DFT results

We ran HSEsol on a (10-10)-oriented surface of AuBi (P6$_{3}$/mmc, hexagonal) (d$_{slab}$ = 15.9 Å) and found that its DOS near E$_{F}$ (about ±0.2 eV) is 0.329 states/eV per atom. We ran PBEsol on the (100) surface of Hf2Se3 (P21/m) (12.7 Å film) (remark: doubtful) and found that its DOS near E$_{F}$ (about ±0.2 eV) is 0.339 states/eV per atom. When the (100) surface of Ni2CuIn (I4/mmm) (7.7 Å film) is calculated with optB88-vdW, the DOS near E$_{F}$ (about ±0.2 eV) is 0.638 states/eV per atom. When a (110)-oriented surface of Nb$_{2}$MoNi (P4/mmm, tetragonal) (d$_{slab}$ = 9.1 Å) is calculated with HSE06 (remark: doubtful), the DOS near E$_{F}$ (about ±0.2 eV) is 0.567 states/eV per atom. When a (110)-oriented surface of Fe$_{2}$CoPtB$_{2}$ (Fmm2, orthorhombic) (d$_{slab}$ = 7.4 Å) is calculated with r²SCAN, the DOS near E$_{F}$ (about ±0.2 eV) is 0.460 states/eV per atom, the degree of spin polarisation around E$_{F}$ is -55.92 % and the max. atomic spin moment m$_{s}$ is 3.080 Bohr magnetons. We ran r²SCAN on a sheet of ZrNbTe4 (C2/m) (2 layers) and found that its DOS near E$_{F}$ (about ±0.2 eV) is 0.545 states/eV per atom. We ran HSE06 on a (10-10)-oriented slab of TiCr$_{2}$ (around 8 Å in thickness) and found that its DOS near E$_{F}$ (about ±0.2 eV) is 0.694 states/eV per atom. We ran r2SCAN+SOC on a (010)-oriented surface of Si$_{3}$CSn$_{2}$ (Cm, monoclinic) (d$_{slab}$ = 7.7 Å) and found that its DOS near E$_{F}$ (about ±0.2 eV) is 0.450 states/eV per atom. When a (001)-oriented surface of V$_{2}$PtNi$_{8}$ (C2/m, monoclinic) (d$_{slab}$ = 10.8 Å) is calculated with r²SCAN, the DOS near E$_{F}$ (about ±0.2 eV) is 1.117 states/eV per atom. We ran r2SCAN+rVV10 on the (100) surface of CaRh2Al2 (P4/mbm) (7.4 Å film) and found that its DOS near E$_{F}$ (about ±0.2 eV) is 0.430 states/eV per atom. We ran r²SCAN on a (10-10)-oriented surface of SrMgAl$_{4}$ (P6/mmm, hexagonal) (d$_{slab}$ = 12.0 Å) (remark: doubtful) and found that its DOS near E$_{F}$ (about ±0.2 eV) is 0.391 states/eV per atom. When silicon monosulfide (Cmc2$_{1}$, orthorhombic) is calculated with LDA, the DOS near E$_{F}$ (about ±0.2 eV) is 0.038 states/eV per atom. When a (001)-oriented surface of CsF$_{2}$ (I4/mmm, tetragonal) (d$_{slab}$ = 7.1 Å) is calculated with r²SCAN, the DOS near E$_{F}$ (about ±0.2 eV) is 1.871 states/eV per atom. When Ca$_{5}$Au$_{4}$In (P4/mmm, tetragonal) is calculated with HSE06, the DOS near E$_{F}$ (about ±0.2 eV) is 0.504 states/eV per atom. We ran HSE06 on the (001) surface of MgRh2Si (Cmcm) (10.5 Å film) and found that its DOS near E$_{F}$ (about ±0.2 eV) is 0.324 states/eV per atom. We ran HSEsol on W2Rh3Zn (P4/mmm) and found that its DOS near E$_{F}$ (about ±0.2 eV) is 0.406 states/eV per atom. When a (11-20)-oriented surface of RhCo$_{3}$Ni$_{2}$ (P3m1, trigonal) (d$_{slab}$ = 6.3 Å) is calculated with HSE06, the DOS near E$_{F}$ (about ±0.2 eV) is 0.214 states/eV per atom, the degree of spin polarisation around E$_{F}$ is -0.55 % and the max. atomic spin moment m$_{s}$ is 2.195 Bohr magnetons. We ran LDA on a (010)-oriented surface of Ca$_{3}$Ag$_{2}$Ge$_{4}$ (C2/m, monoclinic) (d$_{slab}$ = 6.5 Å) and found that its DOS near E$_{F}$ (about ±0.2 eV) is 0.487 states/eV per atom. We ran optPBE-vdW on the (10-10) surface of Zr3Ru2NiGa3 (P-62m) (12.3 Å film) and found that its DOS near E$_{F}$ (about ±0.2 eV) is 0.716 states/eV per atom. When ScPd$_{2}$AgGa$_{2}$ (P-3m1, trigonal) is calculated with HSE06, the DOS near E$_{F}$ (about ±0.2 eV) is 0.331 states/eV per atom. We ran r²SCAN on a (100)-oriented surface of Ta$_{8}$Pd (I4/mmm, tetragonal) (d$_{slab}$ = 4.8 Å) (remark: doubtful) and found that its DOS near E$_{F}$ (about ±0.2 eV) is 0.851 states/eV per atom. We ran TM on a (110)-oriented surface of MnP-type vanadium monosulfide (d$_{slab}$ = 8.3 Å) and found that its DOS near E$_{F}$ (about ±0.2 eV) is 0.758 states/eV per atom. When a (100)-oriented surface of SrHfPt (P4/nmm, tetragonal) (d$_{slab}$ = 11.7 Å) is calculated with HSE06, the DOS near E$_{F}$ (about ±0.2 eV) is 0.785 states/eV per atom. We ran HISS on the (001) surface of CaCu2In (Pmma) (14.3 Å film) and found that its DOS near E$_{F}$ (about ±0.2 eV) is 0.376 states/eV per atom. When a (110)-oriented surface of Ag$_{2}$CuIn$_{4}$ (C2/m, monoclinic) (d$_{slab}$ = 4.1 Å) is calculated with r2SCAN+SOC (remark: doubtful), the DOS near E$_{F}$ (about ±0.2 eV) is 0.433 states/eV per atom. We ran PBEsol on the (100) surface of Co2Pt2Ni5 (C2/m) (10.2 Å film) and found that its DOS near E$_{F}$ (about ±0.2 eV) is 1.346 states/eV per atom, its degree of spin polarisation around E$_{F}$ is -69.55 % and its max. atomic spin moment m$_{s}$ is 1.962 Bohr magnetons. We ran HSE06 on a (110)-oriented surface of IrRhAl$_{2}$ (Fm-3m, cubic) (d$_{slab}$ = 10.5 Å) and found that its DOS near E$_{F}$ (about ±0.2 eV) is 0.297 states/eV per atom. We ran r²SCAN on a (11-20)-oriented slab of ordered Sc$_{2}$In$_{0.5}$Al$_{0.5}$ (roughly 7 Å in thickness, outermost Al sites occupied by Cd) and found that its DOS near E$_{F}$ (about ±0.2 eV) is 1.367 states/eV per atom. We ran LDA on V$_{5}$Al (Cmmm, orthorhombic) and found that its DOS near E$_{F}$ (about ±0.2 eV) is 1.022 states/eV per atom. When a (010)-oriented surface of Ta$_{3}$W$_{2}$Mo$_{3}$ (Immm, orthorhombic) (d$_{slab}$ = 11.2 Å) is calculated with r2SCAN+SOC (remark: doubtful), the DOS near E$_{F}$ (about ±0.2 eV) is 0.598 states/eV per atom. When a (110)-oriented surface of Ti$_{2}$WRu (P4/mmm, tetragonal) (d$_{slab}$ = 8.7 Å) is calculated with HSE06, the DOS near E$_{F}$ (about ±0.2 eV) is 0.892 states/eV per atom. We ran r2SCAN+SOC on a (110)-oriented surface of Ti$_{3}$Ru$_{2}$Pt (P4/mmm, tetragonal) (d$_{slab}$ = 4.4 Å) (remark: doubtful) and found that its DOS near E$_{F}$ (about ±0.2 eV) is 0.687 states/eV per atom.